In<sub>2</sub>Ti<sub>5</sub>N<sub>3</sub> (R-3m), (0001)-oriented surface, Ti-terminated, with N beneath
functional: r²SCAN
E<sub>vac</sub> − E<sub>F</sub>: 4.78 eV

beta-ZrNBr, Zr<sub>i</sub>
functional: r2SCAN+rVV10 with HSE06 band edges
remark: further charges may be stable
trap level E<sub>t</sub> − E<sub>v</sub> (4+/3+): 0.89 eV
trap depth E<sub>c</sub> − E<sub>t</sub> (4+/3+): 1.48 eV
trap level E<sub>t</sub> − E<sub>v</sub> (3+/2+): 2.00 eV
trap depth E<sub>c</sub> − E<sub>t</sub> (3+/2+): 0.36 eV